When an O atom (bonded to 2 In and 1 Zn; 3.55 Å from the defect) at interstitial H (charge +1; as a hydroxyl; nearest metals Zn at 2.5 Å, Zn at 2.6 Å, Ga at 2.7 Å, In at 2.7 Å and In at 2.9 Å) in a-In–Ga–Zn–O with cation ratio In:Ga:Zn = 2:2:1 is calculated with LAK on r²SCAN geometries (remark: such values missed their lab check; a learned potential made the glass), the quadrupole coupling C_Q of ¹⁷O is 4.51 MHz. We ran DFT-PBEsol on the band of the C-H stretch of CH3 bonded to O (mixed with the antisymmetric C-H stretch of CH3 bonded to O; one mode per cell) at the reacting site after the step N-H* + Hf(OMe)4 → N-Hf(OMe)3* + MeOH on β-phase Si3N4 (0001) surface with areal densities of 6.0 NH2/nm² and 6.0 NH/nm² (1.5 nm² cell) (remark: not checked against measurements; the product may have lower forms) and found that its infrared intensity (per cell, field normal to the surface) is 6.5 km/mol. When N on O's site in amorphous InGaZnO4 (at an O site originally bonded to Ga at 1.89 Å, Zn at 1.95 Å, In at 2.12 Å, Fermi level at the conduction band minimum, against ½N2 and ½O2) is calculated with DD-PBE0 (remark: a learned potential made the glass; not checked against measurements, and a related check on crystals missed; a single hole may be bound too weakly; one site in one model), the formation energy (charge 0) is 4.74 eV. We ran optB86b-vdW on r²SCAN geometries on vacancy-mediated migration of cobalt in AlNi in Pm-3m, No. 221 (on Ni's site, paired with a vacancy of Ni, rich limits set by the pure elements or spontaneous vacancies, ignoring other compounds) (remark: the same calculation in r2SCAN missed its lab check; an upper bound; diffusion in real samples may be far faster) and found that its activation energy of diffusion with equilibrium vacancies (Ni-rich) is 4.01 eV and its activation energy of diffusion with equilibrium vacancies (Al-rich) is 2.95 eV. When the reaction HCl* → Cl* + H* on Si-terminated tetragonal MoSi2(112) precovered with 4.8 Si per nm² (1.24 nm² cell) is calculated with harmonic transition-state theory on r²SCAN+rVV10//rev-vdW-DF2 (remark: the same calculation in rev-vdW-DF2 missed its lab check on clean surfaces' barriers; an adsorbed state may be short-lived), the log10 of the backward rate constant in s⁻¹ (300 °C, per site at unit coverages) is -3.8. We ran DFT-r2SCAN on an O atom (bonded to 1 Ga and 2 Zn; 3.38 Å from the defect) at an O vacancy (charge +2; the missing O was bonded to 1 In and 2 Ga; nearest metals In at 2.0 Å, Ga at 2.6 Å, Ga at 2.7 Å, Zn at 3.1 Å and Zn at 3.3 Å) in a-In–Ga–Zn–O with cation ratio In:Ga:Zn = 2:1:1 (remark: such values missed their lab check; a learned potential made the glass) and found that its quadrupole coupling C_Q of ¹⁷O is 4.77 MHz and its field-gradient asymmetry η is 0.44. We ran rev-vdW-DF2//r²SCAN+rVV10 on the reaction Sc* + 3 F* + SiI4(g) → Sc vacancy + ScF2I(g) + SiFI3(g) at a top Sc atom (originally bonded to 5 F) on ScF3(100) at its fivefold site (1.62 nm² cell) (remark: r2SCAN+rVV10 missed its lab check on which materials etch; the vacancy's form may be peculiar to r2SCAN+rVV10) and found that its overall reaction energy per atom removed is 4.79 eV. When a defect of charge +2 consisting of holes self-trapped as a peroxide in an amorphous oxide of indium, gallium and zinc in the atomic ratio 5:1:3 (on atoms within a few Å of an O site at the top of the valence band, originally bonded to Zn at 1.90 Å, Zn at 1.94 Å, Zn at 1.95 Å, In at 2.64 Å) is calculated with DFT-r2SCAN (remark: a learned potential made the glass; not checked against measurements, and a related check on crystals missed; a single hole may be bound too weakly; one site in one model), the effective correlation energy U is 0.10 eV.